DFT results

* CH3I adsorbed on Si-terminated Mo5Si3(110): rev-vdW-DF2 (remark: this method missed its lab check) surface binding energy of the adsorbate, Eb (negative if bound) -0.91 eV, ΔEf (vs. CH4(g), HI(g), H2(g)) -0.25 eV
* P at the Cu(111)/Ta-terminated rock-salt TaN(111) coincidence interface, 1 solute per 0.72 nm², 13:9 surface unit cell match, twist angle 13.9°, TaN strain -2.3% and -2.3%: RPBE (remark: not checked against measurements; an idealized interface, with no sites tried inside the TaN; the partner has distorted) ΔE_seg for the most stable segregation site, bulk Cu substitutional reference (negative = attractive) -1.11 eV
* wurtzite-type GaN with calcium substituted on 8.33% and silicon on 8.33% of the cation sites, (0001) thin film, +2% epitaxial strain, one Ga40Ca4Si4N48 SQS supercell, lowest unconstrained path found for ferroelectric switching of 48 f.u.: DFT (PBEsol) (remark: not checked against measurements) energy barrier to polarisation reversal, ΔEb 81.6 meV per formula unit
* gallium nitride, As–Mg defect pair (As_N–Mg_Ga), charge 0, spin 1/2, about C3v symmetry, nucleus: Ga with 4 N at 1.94 to 1.95 Å, 4.64 Å from the atom with the most spin, mean of 6 alike: PBEsol on HSE06 geometries (remark: the isotropic part lacks core polarization) isotropic hf interaction constant a of ⁶⁹Ga -3.24 MHz, dipolar hyperfine coupling T(⁶⁹Ga) (A∥ = A_iso + 2T) 0.93 MHz
* Nb_4 on NH-terminated TiN(111), NH filling every site of the next N layer, energetically preferred 3D or upright adsorption geometry: r2SCAN+rVV10 (remark: an idealized termination) shortest Nb-Nb distance in the cluster 2.63 angstrom, nearest-neighbor distance to a surface N atom 2.08 angstrom, Q_Bader of the cluster 2.84 e, μ_spin(cluster), Hirshfeld 1.7 μB, energy to detach the cluster from the support with its shape held frozen (positive if bound) 8.70 eV
* Ru at the Σ9 (114)[1-10] symmetric tilt grain boundary in fcc Ir, substituting for Ir, 0.8 solute atoms per nm²: PBEsol + Landauer transport (remark: the same calculation in r2SCAN missed its lab check on pure metals' clean boundaries; a lower structure may exist; the solute hardly binds there; the solute's site lies off the boundary plane; may not be converged) increase in resistance-area product over the clean boundary 0.002 fΩ m², resistance–area product (RA) 0.545 fΩ m², average reflection probability R 52.9 %, Landauer conductance per unit area 0.9708 ×10¹⁵ S/m²
* (101) face of alpha-cristobalite SiO2 carrying 4.9 hydroxyls per square nanometre as single silanols, Al atom (in a molecule with no bond to the surface; bonded to 3 H and N) of intact adsorbed AlH3(NMe3), adsorbate coverage of 0.61 per nm²: HSE06 ΔSCF on r2SCAN+rVV10 geometries (remark: not checked against measurements) core-level Al 2p3/2 binding-energy shift (relative to Al bonded to 3 H and N in gaseous AlH3(NMe3)) 0.84 eV
* fluorinated anatase TiO2(101) with 5.2 terminal and 5.2 bridging F per nm², etch step *TiF2 + HCl(g) → *TiF2-Cl + H (on 1 O) (HCl splitting its H-Cl bond), supercell cross-section 1.16 nm²: transition-state theory on r2SCAN+rVV10 (remark: not checked against measurements) log10 of the forward rate per vacant site (s⁻¹) from the gas at a reactant partial pressure of 1 Torr and 25 °C -16.9, log10 of the forward rate per vacant site (s⁻¹) from the gas at a reactant partial pressure of 1 Torr and 250 °C -8.7, log10 of the forward rate per vacant site (s⁻¹) from the gas at a reactant partial pressure of 1 Torr and 600 °C -4.2, log10 of the forward rate constant (s⁻¹) at 25 °C, starting from the adsorbed reactant -11.2, log10 of the forward rate constant (s⁻¹) at 250 °C, starting from the adsorbed reactant -1.9
* a single Zn adatom on bare Ge(100), with buckled dimers (p(2×2)): r2SCAN+rVV10 (remark: this method missed its lab check on metal adatoms) adatom adsorption energy, E_ads = E(slab+atom) − E(slab) − E(atom) -1.251 eV
* 2H-MoS2 (P63/mmc) with Se on 6.25% of the S sites (2.3×10²¹ cm⁻³), bulk layered crystal, periodic array of neutral dopants, at the undoped r2SCAN+rVV10 lattice, site symmetry 3m: r2SCAN+rVV10 (remark: not checked against measurements) mean nearest-neighbour distance of selenium 2.520 angstrom, Se offset from the regular lattice position 0.14 angstrom, average first-nearest-neighbor (1NN) distance at the host site prior to substitution 2.405 angstrom
* the reactant complex of the gas-phase protolysis In(CH3)3 + CH3CH2OH → In(CH3CH2O)(CH3)2 + CH4, singlet: ωB97X-D3(BJ) In–C distance (bond broken in the reaction) 2.17 angstrom, Mayer bond order of the reaction's scissile In–C bond 1.03, H–O distance (bond broken in the reaction) 0.96 angstrom, Mayer bond order of the reaction's scissile H–O bond 0.95, In–O distance (bond formed in the reaction) 2.42 angstrom, Mayer bond order for the indium–oxygen bond established in the course of the reaction 0.19
* adsorbate-free Ru(0001), band of the W-F stretch of F bonded to Ru and W (2 modes per cell) at the reacting site after the step WF4* → WF3* + F* (earlier: WF6 dissociates at its bond to F, then the fragment gives F to the face), supercell cross-section 1.0 nm²: DFT (PBEsol) (remark: such values missed their lab check in r2SCAN+rVV10; the product may have lower forms) intensity-weighted centroid of the harmonic frequencies 503 cm-1